Simulation summary

Calculations on AgEuCeTe3 (No. 63) with r2SCAN+rVV10 yield a spacing between the uppermost valence band and the next one of like spin of 0.00 eV and an energy separation between the spin-up and spin-down valence-band maxima of 0.79 eV.

With r2SCAN+rVV10 shifted to the HSE06 gap, we obtain for C7H6F2 (No. 14) a n(0) of 1.69, a clamped-ion dielectric permittivity ε(∞) of 2.87, a refractive index n (λ = 589 nm) of 1.73, a double refraction at long wavelengths of 0.236, an optical anisotropy Δn (589 nm) of 0.265 and an Abbe coefficient of 27.

With r2SCAN, we obtain for CrAlIn2Se6 (No. 15) an In 5s electron count per atom (filled states) of 1.0, a band center ε_5s − E_VBM of occupied In states of -6.31 eV, an In 5p electron count per atom (filled states) of 1.5, an Al 3p electron count per atom (filled states) of 1.8, a Cr 3d electron count per atom (filled states) of 4.7 and a band center ε_3d − E_VBM of occupied Cr states of -2.28 eV.

Calculations on AlNbTi2 (No. 63) with r2SCAN yield an elastic constant C44 of 52.7 GPa, an elastic constant C55 of 68.7 GPa and an elastic constant C66 of 52.0 GPa.

With r2SCAN, we obtain for ordered Ba0.5Ca0.5Au5 (No. 47) a mean atomic volume of 21 Å³ per atom.

Experiment gives GaS (phase not stated) a band gap of 2.5 eV (indirect, bulk). With HSE06, we obtain for GaS (No. 187) a calculated VBM–CBM gap of 2.4 eV.

Calculations on NpBiTl2O6 (No. 225) with r2SCAN yield a convex hull distance ΔE_hull of 92 meV atom⁻¹, an E_coh per atom of 4.55 eV/atom, a density of 9.52 g cm⁻³ and a ΔHf (incl. SOC) of -1.710 eV/atom.

Calculations on Zn2BaRbF8 (No. 82) with r2SCAN yield a ΔEf of -2.8 eV/atom.